Cs4TiSnCl12 [P4/mmm], at 2 GPa by DFT (PBEsol) => change in cell volume -10.93 %
PbMgS2 [R3m], at 8 GPa by DFT-LDA => change in cell volume -13.42 %
CuAgIn5Sn [P4mm], at 0.5 GPa by r2SCAN meta-GGA => change in cell volume -0.988 %
AlB7N8 [P-6m2], at 6 GPa by PBE+D3(BJ) => change in cell volume -11.96 %
TiSiO4 [P-3m1], at 4 GPa by r2SCAN meta-GGA => change in cell volume -3.171 %
HfTi3Nb2N6 [P3m1], at 6 GPa by DFT (PBEsol) => change in cell volume -1.883 %
BiSbSe3 [R3m], at 8 GPa by r2SCAN meta-GGA => change in cell volume -12.14 %
hexagonal Ni2In [P6_3/mmc], at 1.5 GPa by r2SCAN meta-GGA => change in cell volume -0.935 %
Rb5PI2 [P4/mmm], at 0.5 GPa by PBE+D3(BJ) => change in cell volume -6.641 %
BiSbTe3 [P3m1], at 2 GPa by r2SCAN+D3(BJ) => change in cell volume -5.262 %
beta-InSe, at 1 GPa by PBE+D3(BJ) => change in cell volume -3.199 %
BaSrCd4As4 [P-3m1], at 2 GPa by r2SCAN meta-GGA => change in cell volume -3.527 %
MgSn3O4 [P4mm], at 1.5 GPa by rev-vdW-DF2 => change in cell volume -6.077 %
InB3N2As2 [R3m], at 12 GPa by DFT (PBEsol) => change in cell volume -6.987 %
Sb4Al2P3As3 [P3m1], at 4 GPa by PBE+D3(BJ) => change in cell volume -10.31 %
SnWO5 [I4mm], at 3 GPa by DFT (PBE) => change in cell volume -2.742 %